First-principles data

At the r2SCAN+U level, Fe6O7F5 (C2) (at 600 K) shows a cubic forces at classical thermal displacements percent of harmonic of 23, a four phonon percent of heat carrying phonons scattering of 16 and a tunnelling percent of conductivity of 28. According to DFT-r2SCAN, ZnBeS₂ (P3m1) (T = 300 K) has a cubic forces at classical thermal displacements percent of harmonic of 17, a four phonon percent of heat carrying phonons scattering of 8 and a tunnelling percent of conductivity of 0.00. At the DFT-r2SCAN level, La₂SnO₂S₃ (Pnma) (T = 300 K) shows a cubic forces at classical thermal displacements percent of harmonic of 17, a four phonon percent of heat carrying phonons scattering of 17 and a tunnelling percent of conductivity of 13. According to DFT-r2SCAN, Zr₉S₂ (I4₁/amd) (T = 300 K) has a cubic forces at classical thermal displacements percent of harmonic of 15, a four phonon percent of heat carrying phonons scattering of 3 and a tunnelling percent of conductivity of 9. At the DFT-r2SCAN level, K₂NiP₂ (Cmcm) (T = 300 K) shows a cubic forces at classical thermal displacements percent of harmonic of 23, a four phonon percent of heat carrying phonons scattering of 13 and a tunnelling percent of conductivity of 9. At the DFT-r2SCAN level, α-dilithium oxide (T = 300 K) shows a cubic forces at classical thermal displacements percent of harmonic of 16, a four phonon percent of heat carrying phonons scattering of 11 and a tunnelling percent of conductivity of 3. At the DFT-r2SCAN level, Ca₅Ge₃O₁₁ (P1̄) (T = 300 K) shows a cubic forces at classical thermal displacements percent of harmonic of 16, a four phonon percent of heat carrying phonons scattering of 15 and a tunnelling percent of conductivity of 34. At the DFT-r2SCAN level, magnesium germanium nitride (MgGeN₂) (I4̄2d) (T = 300 K) shows a cubic forces at classical thermal displacements percent of harmonic of 14, a four phonon percent of heat carrying phonons scattering of 2 and a tunnelling percent of conductivity of 1. At the r2SCAN+U level, trilayer nickelate La-438 (T = 300 K) shows a cubic forces at classical thermal displacements percent of harmonic of 17, a four phonon percent of heat carrying phonons scattering of 9 and a tunnelling percent of conductivity of 9. According to DFT-r2SCAN, Ga5As3S3 (Pmm2) (at 300 K) has a cubic forces at classical thermal displacements percent of harmonic of 17, a four phonon percent of heat carrying phonons scattering of 10 and a tunnelling percent of conductivity of 1. According to r2SCAN+rVV10, AgBiO2 (P21/m) (at 300 K) has a cubic forces at classical thermal displacements percent of harmonic of 18, a four phonon percent of heat carrying phonons scattering of 9 and a tunnelling percent of conductivity of 4. At the DFT-r2SCAN level, gadolinium digermanate (Gd₂Ge₂O₇) (P4₁2₁2) (T = 300 K) shows a cubic forces at classical thermal displacements percent of harmonic of 15, a four phonon percent of heat carrying phonons scattering of 9 and a tunnelling percent of conductivity of 14. At the DFT-r2SCAN level, β-sodium aluminum dioxide (T = 600 K) shows a cubic forces at classical thermal displacements percent of harmonic of 23, a four phonon percent of heat carrying phonons scattering of 14 and a tunnelling percent of conductivity of 18. At the DFT-r2SCAN level, lanthanum magnesium titanate (La₂MgTiO₆) (P2₁/c) (T = 600 K) shows a cubic forces at classical thermal displacements percent of harmonic of 19, a four phonon percent of heat carrying phonons scattering of 11 and a tunnelling percent of conductivity of 31. According to DFT-r2SCAN, defect chalcopyrite manganese selenogallate (T = 300 K) has a cubic forces at classical thermal displacements percent of harmonic of 18, a four phonon percent of heat carrying phonons scattering of 8 and a tunnelling percent of conductivity of 1. At the r2SCAN+U level, BiNi₂ScO₆ (R3) (T = 600 K) shows a cubic forces at classical thermal displacements percent of harmonic of 23, a four phonon percent of heat carrying phonons scattering of 6 and a tunnelling percent of conductivity of 8. At the DFT-r2SCAN level, In₃AlO₆ (R3̄) (T = 300 K) shows a cubic forces at classical thermal displacements percent of harmonic of 14, a four phonon percent of heat carrying phonons scattering of 3 and a tunnelling percent of conductivity of 4. According to DFT-r2SCAN, MgB2O4 (C2/c) (at 300 K) has a cubic forces at classical thermal displacements percent of harmonic of 10, a four phonon percent of heat carrying phonons scattering of 6 and a tunnelling percent of conductivity of 2. According to r2SCAN+U, CoNb2O6 (Pbcn) (at 600 K) has a cubic forces at classical thermal displacements percent of harmonic of 21, a four phonon percent of heat carrying phonons scattering of 8 and a tunnelling percent of conductivity of 29. At the r2SCAN+U level, La₄FeGa₃O₁₂ (P1̄) (T = 300 K) shows a cubic forces at classical thermal displacements percent of harmonic of 14, a four phonon percent of heat carrying phonons scattering of 8 and a tunnelling percent of conductivity of 14. At the r2SCAN+U level, V₂MoF₈ (C2/m) (T = 300 K) shows a cubic forces at classical thermal displacements percent of harmonic of 20, a four phonon percent of heat carrying phonons scattering of 9 and a tunnelling percent of conductivity of 8. At the r2SCAN+rVV10 level, Ba₂ZrTe₂S₂ (I4/mmm) (T = 300 K) shows a cubic forces at classical thermal displacements percent of harmonic of 18, a four phonon percent of heat carrying phonons scattering of 13 and a tunnelling percent of conductivity of 8. According to DFT-r2SCAN, Sr₃Ga₄O₉ (P1̄) (T = 300 K) has a cubic forces at classical thermal displacements percent of harmonic of 17, a four phonon percent of heat carrying phonons scattering of 16 and a tunnelling percent of conductivity of 21. According to DFT-r2SCAN, Sr₃UZr₂N₆ (C2/m) (T = 600 K) has a cubic forces at classical thermal displacements percent of harmonic of 17, a four phonon percent of heat carrying phonons scattering of 11 and a tunnelling percent of conductivity of 15. According to DFT-r2SCAN, beryllium monosulfide (BeS) (P6₃mc) (T = 600 K) has a cubic forces at classical thermal displacements percent of harmonic of 21, a four phonon percent of heat carrying phonons scattering of 10 and a tunnelling percent of conductivity of 5. According to DFT-r2SCAN, TiSn(PO4)2 (P21/m) (at 600 K) has a cubic forces at classical thermal displacements percent of harmonic of 18, a four phonon percent of heat carrying phonons scattering of 22 and a tunnelling percent of conductivity of 31. At the r2SCAN+rVV10 level, Hg₃CdTe₄ (Pmn2₁) (T = 300 K) shows a cubic forces at classical thermal displacements percent of harmonic of 27, a four phonon percent of heat carrying phonons scattering of 47 and a tunnelling percent of conductivity of 24. At the DFT-r2SCAN level, AgZnPdF₆ (C2/c) (T = 300 K) shows a cubic forces at classical thermal displacements percent of harmonic of 23, a four phonon percent of heat carrying phonons scattering of 14 and a tunnelling percent of conductivity of 26. According to r2SCAN+rVV10, orpiment (As2S3) (P21/c) (at 600 K) has a cubic forces at classical thermal displacements percent of harmonic of 22, a four phonon percent of heat carrying phonons scattering of 15 and a tunnelling percent of conductivity of 10. At the r2SCAN+rVV10 level, Hf₂TiS₆ (C2/m) (T = 300 K) shows a cubic forces at classical thermal displacements percent of harmonic of 17, a four phonon percent of heat carrying phonons scattering of 13 and a tunnelling percent of conductivity of 6. According to DFT-r2SCAN, AgPdF₃ (P2₁/m) (T = 300 K) has a cubic forces at classical thermal displacements percent of harmonic of 22, a four phonon percent of heat carrying phonons scattering of 20 and a tunnelling percent of conductivity of 17. According to DFT-r2SCAN, IrSbP (P21/c) (at 300 K) has a cubic forces at classical thermal displacements percent of harmonic of 12, a four phonon percent of heat carrying phonons scattering of 3 and a tunnelling percent of conductivity of 0.00.